Calculated properties

## indium oxide In2O3 (space group Ia-3, cubic), cubic bixbyite, relaxed uniaxial tension in the [110] direction
DFT (r2SCAN) results
remark: this method missed its lab check; earlier instabilities weren't tested
ideal strength in tension (first peak of the true stress vs. strain curve): 16.6 GPa

## Ag3Sn intermetallic (space group Pmmn, orthorhombic), Strukturbericht D0_a, b < c < a setting, stretched along [100] under uniaxial stress
DFT-PBEsol results
remark: the same calculation in r2SCAN missed its lab check
ideal strength in tension (first peak of the true stress vs. strain curve): 3.17 GPa

## substitutional Al at the Σ5(310)[001] symmetric tilt grain boundary in fcc Cu, 0 K tensile test normal to the grain boundary with no lateral cell relaxation, one Al atom for every 0.20 nm² of boundary, 40-site bicrystal model measuring 3.6 Å in its narrowest direction with a boundary every 12 Å
DFT-PBEsol results
remark: not checked against measurements; usually a few % past an instability
ideal tensile strength (maximum normal stress): 20.2 GPa

## ZnTe (space group F-43m), in tension along [111], other stresses relaxed
RPBE results
remark: the same calculation in r2SCAN missed its lab check
ideal strength in tension (first peak of the true stress vs. strain curve): 5.13 GPa

## strontium fluoride SrF2 (space group Fm-3m, cubic), fluorite structure, uniaxial tension along [111], all other stress components relaxed
RPBE results
remark: the same calculation in r2SCAN missed its lab check
ideal strength in tension (first peak of the true stress vs. strain curve): 3.72 GPa

## AlSb (space group F-43m), in tension along [110], other stresses relaxed
RPBE results
remark: the same calculation in r2SCAN missed its lab check
ideal strength in tension (first peak of the true stress vs. strain curve): 9.23 GPa

## nickel germanide NiGe (space group Pnma, orthorhombic), MnP-type, b < a < c, uniaxial tension along [001], all other stress components relaxed
RPBE results
remark: the same calculation in r2SCAN missed its lab check
ideal strength in tension (first peak of the true stress vs. strain curve): 6.59 GPa